We ran LAK on HfScZnAl3 (R3m) and found that its density of states within about 0.4 eV of the Fermi level is 0.540 states/eV per atom.
When Te substituting for Se (next to 3 Mo) in NbMo3S4Se4 (Pmm2) (1 in 8) is calculated with MS-PBEl, the density of states within about 0.4 eV of the Fermi level is 0.327 states/eV per atom.
We ran r²SCAN on a neutral O vacancy in Ba2TiRuO6 (I4/mmm) (30-atom cell) and found that its density of states within about 0.4 eV of the Fermi level is 0.256 states/eV per atom, its spin polarisation near the Fermi level is -95.80 %, its net spin moment of the cell is 6 μB and its largest spin moment on one atom is 1.714 μB.
When nickel-site bismuth in β-NiMn (25% Bi) is calculated with AM05 (remark: doubtful: the run may have ended in a false, metastable or unconverged electronic or spin state), the density of states within about 0.4 eV of the Fermi level is 1.132 states/eV per atom, the spin polarisation near the Fermi level is -34.94 %, the net spin moment of the cell is 14.35 μB and the largest spin moment on one atom is 3.219 μB.